* O-vacancy defect in an a-Ga-Zn-O film composition of Ga:Zn = 2:1 (atomic), structure 7, 168 atoms per cell: DD-PBE0 (remark: a learned potential made the glass; not checked against measurements; corrected for the glass's own relaxation) long-range E_m from the lowest-energy site in the +2 charge state 1.93 eV
* interstitial H in a non-crystalline In-Ga-Zn mixed oxide (In:Ga:Zn = 5:1:3 by moles of metal), mean value over samples: HISS (remark: a learned potential made the glass; the activation energy is too high, to judge by measurements) long-range E_m from the lowest-energy site in the +1 charge state 1.61 eV
* O-vacancy defect in an a-In-Zn-O film composition of In:Zn = 1:3 (atomic), structure 3, 153 atoms per cell: hybrid DFT (HSE06) (remark: a learned potential made the glass; not checked against measurements; the highest saddle's energy is only estimated) long-range E_m from the lowest-energy site in the +2 charge state 1.67 eV
* O-vacancy defect in an a-Ga-Zn-O film composition of Ga:Zn = 1:2 (atomic), structure 2, 156 atoms per cell: DFT (r2SCAN) (remark: a learned potential made the glass; not checked against measurements; corrected for the glass's own relaxation) long-range E_m from the lowest-energy site in the +2 charge state 1.72 eV
* O-vacancy defect in an a-In-Zn-O film composition of In:Zn = 2:1 (atomic), structure 8, 168 atoms per cell: HSE06 (relaxed in HSE06) (remark: a learned potential made the glass; not checked against measurements; the highest saddle's energy is only estimated; corrected for the glass's own relaxation) long-range E_m from the lowest-energy site in the +2 charge state 1.48 eV
* interstitial H in a non-crystalline In-Ga-Zn mixed oxide (In:Ga:Zn = 1:1:2 by moles of metal), structure 7, 162 atoms per cell: hybrid DFT (HSE06) (remark: a learned potential made the glass; the activation energy is too high, to judge by measurements; corrected for the glass's own relaxation) long-range E_m from the lowest-energy site in the +1 charge state 1.30 eV
* an O vacancy in amorphous InGaZnO4 of low density (5.53 g/cm³), 168-atom sample no. 4: DD-PBE0 (remark: a learned potential made the glass; not checked against measurements; the highest saddle's energy is only estimated; corrected for the glass's own relaxation) long-range E_m from the lowest-energy site in the +2 charge state 1.25 eV
* interstitial H in a non-crystalline In-Ga-Zn mixed oxide (In:Ga:Zn = 4:1:1 by moles of metal), mean value over samples: DFT (r2SCAN) (remark: a learned potential made the glass; the activation energy is too high, to judge by measurements) long-range E_m from the lowest-energy site in the +1 charge state 1.34 eV
* oxygen vacancy in 4:2:3 amorphous In-Ga-Zn oxide (In:Ga:Zn cation ratio), structure 1, 168 atoms per cell: HSE06 (relaxed in HSE06) (remark: a learned potential made the glass; not checked against measurements) long-range E_m from the lowest-energy site in the +2 charge state 1.64 eV
* interstitial H in amorphous In-Zn oxide (In:Zn = 5:1), 174-atom sample no. 3: hybrid DFT (HSE06) (remark: a learned potential made the glass; the activation energy is too high, to judge by measurements; corrected for the glass's own relaxation) long-range E_m from the lowest-energy site in the +1 charge state 1.18 eV
* oxygen vacancy in 10:1:1 amorphous In-Ga-Zn oxide (In:Ga:Zn cation ratio), structure 2, 177 atoms per cell: DD-PBE0 (remark: a learned potential made the glass; not checked against measurements; the highest saddle's energy is only estimated) long-range E_m from the lowest-energy site in the +2 charge state 1.30 eV
* H_i defect in amorphous In-Ga oxide, cation ratio In:Ga = 3:1, structure 6, 180 atoms per cell: DFT (r2SCAN) (remark: a learned potential made the glass; the activation energy is too high, to judge by measurements) long-range E_m from the lowest-energy site in the +1 charge state 1.04 eV